r2SCAN+U predicts that PuClF2 (space group No. 63) has a sizes of spin moments (with spin-orbit coupling, Pu) of 4.35 μB and a net spin moment (with spin-orbit coupling) of 4.86 μB per formula unit.
r2SCAN+U gives Ra3Fe2AmO9 (space group No. 164) a sizes of spin moments (with spin-orbit coupling, Fe) of 3.85 μB and a sizes of spin moments (with spin-orbit coupling, Am) of 3.23 μB.
r²SCAN gives MgTi2CoIr2Ga2 (space group P-4m2) a sizes of spin moments (with spin-orbit coupling, Co) of 1.63 μB.
r2SCAN+U predicts that Tl3InV2F9 (space group No. 12) has a sizes of spin moments (with spin-orbit coupling, V) of 1.86 μB.
r2SCAN+rVV10 predicts that LiAu2F8 (space group No. 12) has a sizes of spin moments (with spin-orbit coupling, Au) of 0.13 μB.
r²SCAN gives LiCuSbO4 (space group Imma) a sizes of spin moments (with spin-orbit coupling, Cu) of 0.67 μB and a net spin moment (with spin-orbit coupling) of 1.00 μB per formula unit.
r²SCAN predicts that PaFeNiH6 (space group No. 187) has a sizes of spin moments (with spin-orbit coupling, Pa) of 0.57 μB, a sizes of spin moments (with spin-orbit coupling, Fe) of 1.45 μB and a net spin moment (with spin-orbit coupling) of 0.55 μB per formula unit.
r2SCAN+rVV10 gives RbLiNpBr5 (space group C2/c) a sizes of spin moments (with spin-orbit coupling, Np) of 3.63 μB.
r²SCAN gives Mn2PdPt5 (space group Pbam) a sizes of spin moments (with spin-orbit coupling, Mn) of 4.05 μB, a sizes of spin moments (with spin-orbit coupling, Pd) of 0.23 μB, a sizes of spin moments (with spin-orbit coupling, Pt) of 0.18 μB and a net spin moment (with spin-orbit coupling) of 9.13 μB per formula unit.
r²SCAN predicts that YbSiF7 (space group P21) has a sizes of spin moments (with spin-orbit coupling, Yb) of 0.89 μB and a net spin moment (with spin-orbit coupling) of 0.91 μB per formula unit.
r²SCAN gives Sr2CrPt4Ge3 (space group No. 115) a sizes of spin moments (with spin-orbit coupling, Cr) of 3.32 μB.
r²SCAN predicts that Y3CmV4O16 (space group No. 21) has a sizes of spin moments (with spin-orbit coupling, Cm) of 6.23 μB and a net spin moment (with spin-orbit coupling) of 6.83 μB per formula unit.
r2SCAN+rVV10 gives TlOsHCl6 (space group No. 8) a sizes of spin moments (with spin-orbit coupling, Os) of 1.08 μB.
r2SCAN+U+rVV10 predicts that TlCuCrCl6 (space group No. 5) has a sizes of spin moments (with spin-orbit coupling, Cu) of 0.58 μB and a sizes of spin moments (with spin-orbit coupling, Cr) of 2.71 μB.
r²SCAN gives Na2NpMoO6 (space group No. 14) a sizes of spin moments (with spin-orbit coupling, Np) of 2.26 μB.
r2SCAN+U predicts that Ca3Mn2AmO8 (space group P4mm) has a sizes of spin moments (with spin-orbit coupling, Mn) of 2.99 μB, a sizes of spin moments (with spin-orbit coupling, Am) of 5.09 μB and a net spin moment (with spin-orbit coupling) of 5.77 μB per formula unit.